Simulation summary

| Formula | Space group | Method | Result |
|---|---|---|---|
| Mg2Ir5SiB2 | P4/mbm | r2SCAN | R(450 nm) 46 %; R(550 nm) 44 %; R(633 nm) 42 %; R(650 nm) 41 % |
| CsK2LiH4 | Cmcm | r2SCAN | effective mass of electrons 0.66 mₑ |
| copper(II) hexafluoroantimonate | P-1 | r²SCAN+U+rVV10 | ⟨q_Bader⟩(Cu) 1.53 e; ⟨q_Bader⟩(Sb) 3.40 e; ⟨q_Bader⟩(F) -0.69 e |
| LiZn2ReN4 | Pmn21 | r2SCAN | formation energy from the elements -0.39 eV per atom |